First-principles data

formula & system & functional & remark & log10 of the complex formation constant at 25 °C \\
\hline
conversion of [Cu(H2O)4]⁺ plus C6H15NO3 to [Cu(C6H15NO3)(H2O)]⁺ plus 3 H2O in aqueous medium & ligand, in any protonation state: triethanolamine & ωB97M-V/C-PCM//B3LYP-D4 with no outer waters & the same calculation in ωB97M-V/SMD missed its lab check & 7.4 \\
ligand substitution in water ([Au(CH4N2S)(H2O)]⁺ + CH4N2S ⇄ [Au(CH4N2S)2]⁺ + H2O) & ligand, in any protonation state: thiourea & DLPNO-CCSD(T)/CBS//B3LYP-D4 plus ωB97M-V/SMD solvation with no outer waters & the same calculation in ωB97M-V/SMD missed its lab check; the method's mean absolute error on like measurements is 9.5 log units & 14.0 \\
the aqueous equilibrium [Ba(H2O)9]²⁺ + C2O4²⁻ ⇌ [Ba(C2O4)(H2O)8] + H2O & ligand, in any protonation state: oxalate & PBE0-D3(BJ)/SMD//B3LYP-D4 with 12 explicit outer waters & the same calculation in ωB97M-V/SMD missed its lab check; the method's mean absolute error on like measurements is 2.2 log units & 3.2 \\
conversion of [Cu(C3H4N2)(OH)] to [Cu(C3H3N2)2]⁻ in water by uptake of one C3H3N2⁻ anion and loss of H2O & ligand, in any protonation state: pyrazole & PBE0-D3(BJ)/SMD//B3LYP-D4 with no outer waters & the same calculation in ωB97M-V/SMD missed its lab check; the method's mean absolute error on like measurements is 8.8 log units & 9.1 \\